Calculations on a C atom (in a molecule with no bond to the surface; bonded to 3 H and C; one of 2 alike) of intact adsorbed SiMe3(NEt2) on amorphous SiO2 with 4.1 OH per nm² (coverage 0.69 per nm²) with HSE06 ΔSCF on r2SCAN+rVV10 geometries (remark: not checked against measurements; one small patch, and a learned potential made the glass; the surface is metastable, as it has a lower form; at best metastable, as a reacted form is lower) yield a core-level C 1s binding-energy shift (relative to C bonded to 3 H and C in gaseous SiMe3(NEt2)) of 0.48 eV.